Calculated properties

## pyrrole adsorbed on dried amorphous SiO2, with strained, exposed Si and 1.4 free OH per nm², coverage 0.69 per nm², intact
HSE06-D3//r2SCAN+rVV10 results
remark: the same calculation in r2SCAN+rVV10 missed its lab check; one small patch, and a learned potential made the glass; the surface is metastable, as it has a lower form
adsorption energy (negative if bound): -0.88 eV

## SiMe3(NH2) adsorbed on hydroxylated α-Al2O3(0001), with 15.3 bridging OH per nm², non-dissociative adsorption, θ = 0.73 nm⁻²
ωB97M-V//r2SCAN+rVV10 results
remark: not checked against measurements
adsorption energy (negative if bound): -0.71 eV

## Pt(MeCp)Me3 adsorbed on hydroxylated monoclinic ZrO2(-111), with 4.5 bridging OH per nm², coverage 0.75 per nm², intact
ωB97M-V//r2SCAN+rVV10 results
remark: not checked against measurements
adsorption energy (negative if bound): -1.00 eV

## atomic F adsorbed on Si0.5Ge0.5(100)-(2×1), with one Cl on each dimer atom, θ = 0.82 nm⁻²
HSE06-D3//r2SCAN+rVV10 results
remark: not checked against measurements; one random arrangement of the alloy; a bond of the surface opens
adsorption energy (negative if bound): -3.79 eV
adsorption energy (against half a free F2 molecule): -3.02 eV

## clean TiN(100) with adsorbed SiH2Cl2, non-dissociative adsorption, θ = 0.86 nm⁻²
RPA@PBEsol//r2SCAN+rVV10 results
remark: not checked against measurements; at best metastable, as a reacted form is lower in r2SCAN+rVV10
adsorption energy (negative if bound): -1.39 eV

## AlMe2Cl adsorbed on hydroxylated bixbyite In2O3(111), with 3.4 bridging OH per nm², coverage 0.56 per nm², intact
ωB97M-V//r2SCAN+rVV10 results
remark: not checked against measurements; counts from the monomer, though the vapour can be largely dimers; at best metastable, as a reacted form is lower in r2SCAN+rVV10
adsorption energy (negative if bound): -2.76 eV

## AlMe3 adsorbed on β-Si3N4(0001) with 6.0 Si-H and 6.0 NH per nm², non-dissociative adsorption, θ = 0.67 nm⁻²
RPA+rSE@PBEsol//r2SCAN+rVV10 results
remark: not checked against measurements; counts from the monomer, though the vapour can be largely dimers
adsorption energy (negative if bound): -0.99 eV

## pyridine adsorbed on hydroxylated monoclinic HfO2(001), with 7.6 bridging OH per nm², non-dissociative adsorption, θ = 0.95 nm⁻²
rev-vdW-DF2//r2SCAN+rVV10 results
remark: not checked against measurements
adsorption energy (negative if bound): -0.94 eV

## N2(ads) on Ru(10-11)
r2SCAN+rVV10//rev-vdW-DF2 results
remark: the same calculation in rev-vdW-DF2 missed its lab check
adsorption energy (negative if bound): -1.06 eV
formation energy (against NH3(g) and H2(g)): 0.93 eV

## NO adsorbed on bare Ge(100), with buckled dimers (p(2×2)), coverage 0.78 per nm², intact
HSE06-D3//r2SCAN+rVV10 results
remark: the same calculation in r2SCAN+rVV10 missed its lab check
adsorption energy (negative if bound): -0.50 eV

## H2S on the clean diamond(100)-(2×1) surface with symmetric dimers, non-dissociative adsorption, θ = 0.99 nm⁻²
RPBE-D3//r2SCAN+rVV10 results
remark: the same calculation in r2SCAN+rVV10 missed its lab check; at best metastable, as a reacted form is lower in r2SCAN+rVV10
adsorption energy (negative if bound): -0.22 eV

## HfCp2Cl2 adsorbed on bare RuO2(110), non-dissociative adsorption, θ = 0.85 nm⁻²
vdW-DF2 results
remark: the same calculation in r2SCAN+rVV10 missed its lab check; at best metastable, as a reacted form is lower in r2SCAN+rVV10
adsorption energy (negative if bound): -1.71 eV

## Ta(NMe2)5 adsorbed on Ir(111), with a quarter layer of O in fcc hollows (2×2), non-dissociative adsorption, θ = 0.98 nm⁻²
vdW-DF2 results
remark: not checked against measurements; at best metastable, as a reacted form is lower in r2SCAN+rVV10
adsorption energy (negative if bound): -1.34 eV

## HCOOH adsorbed on H-terminated Si(110), with one H on each top Si atom, non-dissociative adsorption, θ = 0.80 nm⁻²
ωB97M-V//r2SCAN+rVV10 results
remark: not checked against measurements; at best metastable, as a reacted form is lower in r2SCAN+rVV10
adsorption energy (negative if bound): -0.22 eV

## HBr on free-standing monolayer MoS2 with 1/16 of the top-layer S atoms removed, non-dissociative adsorption, θ = 0.72 nm⁻²
ωB97M-V//r2SCAN+rVV10 results
remark: not checked against measurements
adsorption energy (negative if bound): -0.33 eV

## RhF6 adsorbed on RhSi(011) (MnP type, b < a < c setting) with Si termination
optB88-vdW//rev-vdW-DF2 results
remark: the same calculation in rev-vdW-DF2 missed its lab check
adsorption energy (negative if bound): -6.59 eV
formation energy (against Rh(s), HF(g) and H2(g)): 0.35 eV

## H2 adsorbed on Mo(110) precovered with 10.7 O per nm², 1.12 nm² cell
RPBE//rev-vdW-DF2 results
remark: the same calculation in rev-vdW-DF2 missed its lab check on clean surfaces; the layer has a lower arrangement that the search missed
adsorption energy (negative if bound): 0.01 eV

## SiBrI3 surface species on a NbSi2(10-12) slab with silicon termination
RPBE//rev-vdW-DF2 results
remark: the same calculation in rev-vdW-DF2 missed its lab check
adsorption energy (negative if bound): 0.31 eV
formation energy (against HBr(g), SiH4(g), HI(g) and H2(g)): -2.08 eV

## Zn(C2H5)(acac) adsorbed on Rh(111), acac: acetylacetonate
optB88-vdW//rev-vdW-DF2 results
remark: the same calculation in rev-vdW-DF2 missed its lab check
adsorption energy (negative if bound): -2.37 eV
formation energy (against Zn(s), CH4(g), H2O(g) and H2(g)): 4.41 eV

## TiBr4 adsorbate on a clean TiO2(101) substrate (anatase phase), non-dissociative adsorption, θ = 0.86 nm⁻²
rev-vdW-DF2//r2SCAN+rVV10 results
remark: not checked against measurements
adsorption energy (negative if bound): -1.28 eV

## EtOH adsorbed on bare CoSi2(111), ending in a Si-Co-Si trilayer, non-dissociative adsorption, θ = 0.91 nm⁻²
r2SCAN+rVV10 results
remark: not checked against measurements
adsorption energy (negative if bound): -0.88 eV

## adsorbed RuO4 on a-Si2N2O with coverages of 1.7 nm⁻² NH2, 3.4 nm⁻² OH and 3.4 nm⁻² NH, non-dissociative adsorption, θ = 0.85 nm⁻²
RPBE-D3//r2SCAN+rVV10 results
remark: not checked against measurements; the gap nearly closes, so it's sensitive to the cell and method; one small patch, and a learned potential made the glass; the surface is metastable, as it has a lower form; at best metastable, as a reacted form is lower in r2SCAN+rVV10
adsorption energy (negative if bound): -0.54 eV

## RuCp2 adsorbed on bare In0.5Ga0.5As(110), non-dissociative adsorption, θ = 0.69 nm⁻²
rev-vdW-DF2//r2SCAN+rVV10 results
remark: the same calculation in r2SCAN+rVV10 missed its lab check; the alloy is an ordered stand-in
adsorption energy (negative if bound): -0.61 eV

## Ni(EtCp)2 adsorbed on Ni-terminated δ-Ni2Si(100) (axes b < a < c) precovered with 22.9 Ni per nm², 1.57 nm² of surface per periodic cell
RPBE//rev-vdW-DF2 results
remark: the same calculation in rev-vdW-DF2 missed its lab check on clean surfaces
adsorption energy (negative if bound): -0.43 eV
change in adsorption energy from the clean surface (positive if weaker): -0.09 eV

## SiHF3* on NiSi(010) (Ni/Si termination, cell with b < a < c)
r2SCAN+rVV10//rev-vdW-DF2 results
remark: the same calculation in rev-vdW-DF2 missed its lab check; some starts fell apart, so it may be short-lived
adsorption energy (negative if bound): -0.59 eV
formation energy (against HF(g), SiH4(g) and H2(g)): -4.75 eV

## MgCp2 adsorbed on amorphous InGaZnO4 with 6.9 OH per nm², non-dissociative adsorption, θ = 0.86 nm⁻²
r2SCAN+rVV10 results
remark: not checked against measurements; partly dissociated, with a bond stretched by over 18%; one small patch, and a learned potential made the glass; the surface is metastable, as it has a lower form; a bond of the surface opens
adsorption energy (negative if bound): -2.14 eV

## clean RuAl(110) with adsorbed TiCl4, non-dissociative adsorption, θ = 1.00 nm⁻²
vdW-DF2 results
remark: the same calculation in r2SCAN+rVV10 missed its lab check; partly dissociated, with a bond stretched by over 18%; at best metastable, as a reacted form is lower in r2SCAN+rVV10
adsorption energy (negative if bound): -1.50 eV

## SiBrCl3 surface species on a TaSi2(10-12) slab with silicon termination
optB88-vdW//rev-vdW-DF2 results
remark: the same calculation in rev-vdW-DF2 missed its lab check
adsorption energy (negative if bound): -0.56 eV
formation energy (against HCl(g), SiH4(g), HBr(g) and H2(g)): -3.77 eV

## Al(CH3CH(CH2)CH3)Cl2* on Al/Ir-terminated IrAl(110)
optB88-vdW//rev-vdW-DF2 results
remark: the same calculation in rev-vdW-DF2 missed its lab check
adsorption energy (negative if bound): -2.21 eV
formation energy (against Al(s), CH4(g), HCl(g) and H2(g)): -2.07 eV

## CH2NH on the Si/Ti-terminated C54 TiSi2(131) surface (a < b < c setting)
optB88-vdW//rev-vdW-DF2 results
remark: the same calculation in rev-vdW-DF2 missed its lab check
adsorption energy (negative if bound): -2.23 eV
formation energy (against CH4(g), NH3(g) and H2(g)): 0.11 eV

## atomic Cl adsorbed on Al-terminated θ-CuAl2(001) precovered with 3.4 CH3CH(CH2)CH3 per nm², 1.46 nm² of surface per periodic cell
r2SCAN+rVV10//rev-vdW-DF2 results
remark: the same calculation in rev-vdW-DF2 missed its lab check on clean surfaces; the surface itself rearranges
adsorption energy (negative if bound): -3.90 eV
change in adsorption energy from the clean surface (positive if weaker): 0.01 eV

## CHF3/cubic TaN(100) adsorption system (bare surface, distorted), non-dissociative adsorption, θ = 0.65 nm⁻²
rev-vdW-DF2 results
remark: the same calculation in r2SCAN+rVV10 missed its lab check; the thin slab distorts; the surface is metastable, as it has a lower form
adsorption energy (negative if bound): -0.28 eV